Simulation summary

According to transition-state theory on r2SCAN+rVV10 with rev-vdW-DF2's prefactor, an isolated F adatom on the bare RuAl(110) surface (remark: this method missed its lab check on barriers; the program warned about an electronic state; the slab's magnetism may be an artefact) has a site-to-site jump frequency per path along the second-easiest direction at 25 °C of 93 s⁻¹, a site-to-site jump frequency per path along the second-easiest direction at 100 °C of 11000 s⁻¹, a site-to-site jump frequency per path along the second-easiest direction at 250 °C of 2.6e+06 s⁻¹ and a site-to-site jump frequency per path along the second-easiest direction at 400 °C of 5.3e+07 s⁻¹.
At the transition-state theory on PBEsol level, a single Al atom adsorbed on Ru(10-10) (remark: the same calculation in r2SCAN+rVV10 missed its lab check on barriers) shows a site-to-site jump frequency per path along the second-easiest direction at 25 °C of 1.6e-06 s⁻¹, a site-to-site jump frequency per path along the second-easiest direction at 100 °C of 0.0079 s⁻¹, a site-to-site jump frequency per path along the second-easiest direction at 250 °C of 130 s⁻¹ and a site-to-site jump frequency per path along the second-easiest direction at 400 °C of 29000 s⁻¹.
According to transition-state theory on PBEsol, a single Ge adatom on Rh(110) (remark: the same calculation in r2SCAN+rVV10 missed its lab check on barriers) has a site-to-site jump frequency per path along the second-easiest direction at 25 °C of 8e-10 s⁻¹, a site-to-site jump frequency per path along the second-easiest direction at 100 °C of 1.6e-05 s⁻¹, a site-to-site jump frequency per path along the second-easiest direction at 250 °C of 1.3 s⁻¹ and a site-to-site jump frequency per path along the second-easiest direction at 400 °C of 690 s⁻¹.
At the transition-state theory on PBEsol with r2SCAN+rVV10's prefactor level, a single Ti adatom on Cu(110) under 1.5% of biaxial tension (remark: not checked against measurements; the adatom is metastable, as it's lower once it enters or rearranges the surface) shows a site-to-site jump frequency per path along the second-easiest direction at 25 °C of 1.3e-15 s⁻¹, a site-to-site jump frequency per path along the second-easiest direction at 100 °C of 4.4e-10 s⁻¹, a site-to-site jump frequency per path along the second-easiest direction at 250 °C of 0.00086 s⁻¹ and a site-to-site jump frequency per path along the second-easiest direction at 400 °C of 2.7 s⁻¹.
According to transition-state theory on r2SCAN+rVV10, a single Pd adatom on bare anatase TiO2(101) (remark: this method missed its lab check on barriers) has a site-to-site jump frequency per path along the second-easiest direction at 25 °C of 440000 s⁻¹, a site-to-site jump frequency per path along the second-easiest direction at 100 °C of 1.3e+07 s⁻¹, a site-to-site jump frequency per path along the second-easiest direction at 250 °C of 6.2e+08 s⁻¹ and a site-to-site jump frequency per path along the second-easiest direction at 400 °C of 5.3e+09 s⁻¹.
At the transition-state theory on rev-vdW-DF2 with r2SCAN+rVV10's prefactor level, one Sn atom adsorbed on clean p(2×2)-reconstructed Si(100) with asymmetric dimers (remark: the same calculation in r2SCAN+rVV10 missed its lab check on barriers; probably depends on the cell's size; assumes that the spin changes freely along the path) shows a site-to-site jump frequency per path along the second-easiest direction at 25 °C of 6700 s⁻¹, a site-to-site jump frequency per path along the second-easiest direction at 100 °C of 390000 s⁻¹, a site-to-site jump frequency per path along the second-easiest direction at 250 °C of 4.1e+07 s⁻¹ and a site-to-site jump frequency per path along the second-easiest direction at 400 °C of 5.3e+08 s⁻¹.
According to transition-state theory on PBEsol with r2SCAN+rVV10's prefactor, a single B adatom on W(100) (remark: the same calculation in r2SCAN+rVV10 missed its lab check on barriers; the prefactor is assumed, and may be tenfold off) has a site-to-site jump frequency per path along the second-easiest direction at 25 °C of 1.7e-23 s⁻¹, a site-to-site jump frequency per path along the second-easiest direction at 100 °C of 2.9e-16 s⁻¹, a site-to-site jump frequency per path along the second-easiest direction at 250 °C of 5e-08 s⁻¹ and a site-to-site jump frequency per path along the second-easiest direction at 400 °C of 0.0019 s⁻¹.
According to transition-state theory on r2SCAN+rVV10, a single Sn adatom on bare InAs(110) (remark: this method missed its lab check on barriers; the adatom is metastable, as it's lower once it enters or rearranges the surface) has a site-to-site jump frequency per path along the second-easiest direction at 25 °C of 0.0016 s⁻¹, a site-to-site jump frequency per path along the second-easiest direction at 100 °C of 1.7 s⁻¹, a site-to-site jump frequency per path along the second-easiest direction at 250 °C of 4500 s⁻¹ and a site-to-site jump frequency per path along the second-easiest direction at 400 °C of 360000 s⁻¹.
According to transition-state theory on r2SCAN+rVV10, a single Ni adatom on Ag(110) (remark: this method missed its lab check on barriers; the adatom is metastable, as it's lower once it enters or rearranges the surface) has a site-to-site jump frequency per path along the second-easiest direction at 25 °C of 7.1e-10 s⁻¹, a site-to-site jump frequency per path along the second-easiest direction at 100 °C of 1.6e-05 s⁻¹, a site-to-site jump frequency per path along the second-easiest direction at 250 °C of 1.5 s⁻¹ and a site-to-site jump frequency per path along the second-easiest direction at 400 °C of 840 s⁻¹.
At the transition-state theory on RPBE with r2SCAN+rVV10's prefactor level, a single Cu adatom on Mo(211) (remark: the same calculation in r2SCAN+rVV10 missed its lab check on barriers) shows a site-to-site jump frequency per path along the second-easiest direction at 25 °C of 0.020 s⁻¹, a site-to-site jump frequency per path along the second-easiest direction at 100 °C of 14 s⁻¹, a site-to-site jump frequency per path along the second-easiest direction at 250 °C of 24000 s⁻¹ and a site-to-site jump frequency per path along the second-easiest direction at 400 °C of 1.5e+06 s⁻¹.
At the transition-state theory on HSE06//r2SCAN+rVV10 with r2SCAN+rVV10's prefactor level, a single Au adatom on hydroxylated α-Al2O3(0001), with 15.3 bridging OH per nm² (remark: the same calculation in r2SCAN+rVV10 missed its lab check on barriers) shows a site-to-site jump frequency per path along the second-easiest direction at 25 °C of 530000 s⁻¹, a site-to-site jump frequency per path along the second-easiest direction at 100 °C of 1.1e+07 s⁻¹, a site-to-site jump frequency per path along the second-easiest direction at 250 °C of 3.8e+08 s⁻¹ and a site-to-site jump frequency per path along the second-easiest direction at 400 °C of 2.7e+09 s⁻¹.